Calculated properties

## coherent epitaxial Ni film on Ti(0001), coverage of 1 monolayer
r2SCAN+rVV10 results
remark: the slab's magnetism may be an artefact
work function: 4.06 eV
shortest distance from the first layer to substrate Ti: 2.44 Å
magnitude of the top layer's Hirshfeld spin moment per atom: 0.00 μB
top layer's d-band centre relative to the Fermi level: -1.48 eV

## amorphous InGaZnO4, O atom (bonded to 3 In and 1 Ga; 2.75 Å from the defect) at an O vacancy (charge +2; the missing O was bonded to 2 In and 1 Ga; nearest metals In at 2.3 Å, In at 2.5 Å, Ga at 3.0 Å, In at 3.2 Å and Ga at 3.4 Å)
r2SCAN meta-GGA results
remark: such values missed their lab check; a learned potential made the glass
quadrupole coupling C_Q of ¹⁷O: -2.31 MHz
field-gradient asymmetry η: 0.72

## CuAl [C2/m], Cl at an interstitial site, lattice parameter β = 125 deg
RPBE + defect scattering theory results
remark: not checked against measurements; a host atom left its site as it relaxed
residual resistivity in the dilute limit (averaged over directions): 19.7 μΩ cm per at.%

## interstitial H atom at the 3C-SiC(111)/tetragonal MoSi₂(110) coincidence interface with Si termination on the SiC side, most stable interstitial site, 0.71 nm² per solute atom, 4:9 coincidence of surface unit cells, 0.1° in-plane rotation, strain in SiC of -2% and -2.3%
r2SCAN meta-GGA results
remark: not checked against measurements; an idealized interface, with no sites tried inside the SiC
segregation energy from an interstitial site in bulk MoSi2 (negative if bound): -1.29 eV

## an extra Cu atom in amorphous Al2SiO5, charge -1, mean over cells' lowest sites
r2SCAN meta-GGA results
remark: a learned potential made the glass
Bader charge of Cu: -0.01 e
net spin moment: 0 μB

## FE-phase ZrO₂ (Pca21) with [Sr] = 6.25% of cation sites, compensating [V_O] = 3.12% of O sites and the dopants filling consecutive cation c-planes one by one, unstrained Zr₃₀Sr₂O₆₂ supercell
DFT-LDA results
remark: not checked against measurements
mean optical permittivity: 5.35

## gaseous RhBr(CO)2, name: bromodicarbonylrhodium
ωB97M-V//ωB97X-D3(BJ) results
root-mean-square radius of the extra electron's orbital in the relaxed anion: 1.9 Å

## polar orthorhombic HfO₂ (space group 29) with cation-site Yb at 6.25% and compensating O vacancies on 1.56% of the O sublattice, 0 GPa, Hf₃₀Yb₂O₆₃ quasirandom supercell, single configuration
DFT-LDA results
remark: not checked against measurements
Hill bulk modulus: 232 GPa
Hill shear modulus: 111 GPa

## cubic diamond (C), substitutional F impurity, total magnetization (μB): 2 for q = -1, 1 for q = -2
HISS + one-dimensional multiphonon theory with HSE06 coupling results
remark: from an extrapolated curve; such values missed their lab check badly, and real capture can be far faster
direct multiphonon capture cross-section at 300 K (electron capture at charge -1): 2e-19 cm²

## α-Al₂O₃, K atom occupying an Al lattice site
DD-RSH-CAM results
remark: a charge may not be stable; the host's gap may be too wide
transition level above valence band (0/-1): 3.35 eV
transition level below conduction band (0/-1): 6.63 eV
transition level above valence band (-1/-2): 3.43 eV
transition level below conduction band (-1/-2): 6.55 eV

## amorphous phase of In-Ga-Zn-O with 5:1:3 cation stoichiometry, O atom (bonded to 4 In at 2.08 to 2.53 Å), undefected host, quenched structure no. 2
HSE06 on r2SCAN geometries results
remark: such values missed their lab check; a learned potential made the glass; the sign means little, as η is near 1
quadrupole coupling C_Q of ¹⁷O: 3.01 MHz

## Ir(111)-(2×2) with 0.25 ML of O in fcc sites, Cl atom (bonded to Ir of the surface) of reacted SiH2Cl2 (split into ClHSi (on Ir and O), OH (with O from the slab, with no bond to the surface) and Cl (on Ir)), adsorbed at a surface density of 0.98 × 10¹⁴ per cm²
r2SCAN ΔSCF on r2SCAN+rVV10 geometries results
remark: not checked against measurements; other products may be lower
core-level Cl 2p3/2 binding-energy shift (relative to Cl bonded to Si in gaseous SiH2Cl2, after adding the adsorbate-free surface's work function): -3.59 eV
initial-state part of the Cl 2p3/2 shift (relative to Cl bonded to Si in gaseous SiH2Cl2, after adding the adsorbate-free surface's work function): -0.23 eV
final-state (screening) part of the Cl 2p3/2 shift (relative to Cl bonded to Si in gaseous SiH2Cl2, after adding the adsorbate-free surface's work function): -3.36 eV

## dissociative attachment process e + ReF₄ → F + ReF₃⁻ in the gas phase
CCSD(T)//ωB97X-D3(BJ) results
remark: not checked against measurements
thermochemical threshold energy at 0 K: 2.64 eV

## the gas-phase reaction Mg(NHMe)2 → MgH(NHMe) + HN=CH2
r2SCAN-D4//PBE0-D3(BJ) results
remark: not checked against measurements; the saddle lies below the separated products
activation enthalpy at 298 K (one step): 116.6 kJ/mol

## Na₂Tl [C222₁], after r2SCAN structural relaxation, unit cell with a < c < b
r2SCAN with spin–orbit coupling results
remark: its Fermi surface is small, so slight doping could change this greatly
product ρλ of resistivity and mean free path (constant mean free path, along a): 119 ×10⁻¹⁶ Ω m²
product ρλ of resistivity and mean free path (constant mean free path, along b): 178 ×10⁻¹⁶ Ω m²
product ρλ of resistivity and mean free path (constant mean free path, along c): 170 ×10⁻¹⁶ Ω m²
product ρλ of resistivity and mean free path (constant mean free path, from the conductivity's mean over directions): 151 ×10⁻¹⁶ Ω m²

## reaction Ru(chd)* + O* → Ru* + cyclo[CH(O)CH2CH2CHCHCH]* on Ru(10-11), chd: 1,3-cyclohexadiene
harmonic transition-state theory on RPBE//rev-vdW-DF2 results
remark: the saddle is only one stage's, and another may be higher; DFT didn't follow the whole path
log10 of the forward rate constant in s⁻¹ (200 °C, per site at unit coverages): -10.8
log10 of the forward rate constant in s⁻¹ (300 °C, per site at unit coverages): -6.8
log10 of the forward rate constant in s⁻¹ (400 °C, per site at unit coverages): -4.0
log10 of the backward rate constant in s⁻¹ (300 °C, per site at unit coverages): 2.2